Calculated properties

GGA-PBEsol gives a (11-20)-oriented AsIn3PSb surface in P3m1, no. 156 (8.7 Å film) an E_vac − E_VBM of 4.9 eV. When Co (fcc, Fm-3m) is measured, the work function is 5 eV. RPBE gives a (001)-oriented beta-cobalt metal surface (8.7 Å film) a work function φ of 3.7 eV. r2SCAN meta-GGA predicts that the (010) surface of Bi4S3Te3 in Cm (4.2 Å film) has an E_vac − E_VBM of 5.0 eV. PBEsol+SOC gives HfMo4Zr in F-43m, no. 216 a density of electronic states g(E) within roughly 0.4 eV on either side of the Fermi level of 0.638 states/eV per atom. PBE+D3(BJ) predicts that neutral S on the Mo site (S_Mo) (site 1 of 3) in Mo3NbS7Se in P3m1, no. 156 (36-atom cell, from the pure elements) has an energy of formation of 6.0 eV. r2SCAN meta-GGA predicts that H4MnO2BrCl in Cm (remark: not the ground state) has a largest local spin magnetic moment μ_spin of 4.549 μ_B and a formation energy referenced to the C2/m phases of H4MnO2Cl2 and H4MnO2Br2 of 3.029 meV/atom. In the lab, SnO (P4/nmm) shows an ionisation energy of 4.65 eV (film, p-type, measured in air, photoelectron spectroscopy in air). DFT-LDA predicts that a sheet of alpha-SnO in P4/nmm (3 layers) has an E_vac − E_VBM of 4.4 eV. In experiments on ZrN (Fm-3m), the work function is 3.9 eV. r2SCAN meta-GGA gives a (10-10)-oriented zirconium(III) nitride surface in P63/mmc, no. 194 (5.5 Å film) a work function φ of 3.9 eV. As measured, GaSe (phase not stated) has a band gap of 2.03 eV. HSE06 hybrid DFT gives GaSe in I4/mcm (remark: doubtful: the step to a band edge, which was taken from another method's bands, may not hold here) a computed E_gap of 0.0 eV. r2SCAN meta-GGA gives a (010)-oriented S2SeTi3 surface in Cm, no. 8 (4.9 Å film) (remark: doubtful: it includes the strain energy of another functional's geometry) an E_surf of 1.4 J m⁻². GGA-PBE gives a (100)-oriented Ag4S4Ti surface in I-42m, no. 121 (5.9 Å film) (remark: doubtful: it includes the strain energy of another functional's geometry) an E_surf of 0.4 J m⁻². r2SCAN meta-GGA gives a (001)-oriented eta-AuSn4 surface in Ccce, no. 68 (9.8 Å film) a work function φ of 4.5 eV. r2SCAN meta-GGA gives a (110)-oriented half-Heusler AsCdLi surface (8.9 Å film) an E_vac − E_CBM of 3.6 eV. DFT-LDA predicts that N5Ti4V in Immm, no. 71 has a computed E_gap of 0.0 eV. DFT-LDA gives CdHg3Pb2S3Se3 in P31m, no. 157 (remark: doubtful: the cell and its end members may not have kept one structure) a formation energy referenced to the P3m1 phases of CdHgSSe and PbHgSSe of 2.772 meV/atom. PET-MAD-S 1.6 (machine-learned potential) predicts that Hf3Se5Te in Cm, no. 8 (remark: doubtful: it includes the strain energy of another functional's geometry) has a ΔHf of -1.4 eV/atom.